BiAlWO₆ [P3] by r2SCAN+D4 => mass per unit volume 7.70 g cm⁻³, energy above the lowest-energy combination of other phases 37 meV per atom